PBEsol predicts that Au substituting for Cu in CuAl5 [P-3m1] (1 in 4) has a substitution energy of -0.5 eV. PBEsol predicts that Pd2Sn3 [P63/mmc] has a bulk modulus of 103 GPa. r2SCAN gives Sn6Au3Pd [No. 14] a density of states within about 0.4 eV of the Fermi level of 0.368 states/eV per atom. HSE06 gives a (11-20) slab of Cd2MgS2Te [No. 156] (6.4 Å film) a mean distance to the nearest neighbour of 2.512 Å, a distance between the film's outermost nuclei of 5.136 Å and a shortest distance between two atoms of 2.385 Å. HSE06 gives Lu2Sc4Al2N [I4/mmm] a formation energy of -0.7 eV/atom. PET-OMat-S (machine-learned potential) gives Hf substituting for Sr in SrZrO3 [Pnma] (1 in 8) a substitution energy of 3.2 eV. r2SCAN+SOC gives the (100) surface of Pd3Au [I4/mmm] (9.8 Å film) a work function of 5.2 eV. HSE12s predicts that the As(Si) defect (site 1 of 2) in AuCaSrSi3 [No. 69] (1 in 12) has a density of states within about 0.4 eV of the Fermi level of 0.194 states/eV per atom. HSE06+D3(BJ) gives the Sn(In) defect (site 1 of 4) in ordered InSe0.5S0.5 [No. 186] (1 in 24) (remark: doubtful: it includes the strain energy of another functional's geometry) a substitution energy of 1.6 eV. HSE06 gives PbSn2TeO4Br2 [No. 38] a hole mass (harmonic mean over directions) of 1.250 m_e. PBEsol+U predicts that Mg3MnO4 [Cmmm] has a largest spin moment on one atom of 4.586 μB. PBEsol gives a (110) film of Au2ScMg (about 9 Å thick, with Cu for the outermost Au) a mean distance to the nearest neighbour of 2.687 Å, a height between the outermost atoms of 6.981 Å and a distance from a replaced site to the nearest atom of the rest of the film of 2.600 Å. r2SCAN+D3(BJ) predicts that a (100) slab of WLiNa3O5 [No. 2] (10.4 Å film) has an electron affinity of 0.5 eV. r2SCAN+D3(BJ) predicts that a sheet of AsP3 [No. 8] (2 layers) has a mean distance to the nearest neighbour of 2.273 Å, a height between the outermost atoms of 5.984 Å and a mean spacing of the layers of 4.649 Å. HSE06 predicts that Bi substituting for S (4-fold site) in Fe2AgS3 [Cmce] (1 in 12) has a net spin moment of the cell of 31.25 μB and a largest spin moment on one atom of 3.679 μB. HSE06 gives MgPb5TeSe3S2 [No. 107] a theoretical band gap of 0.6 eV.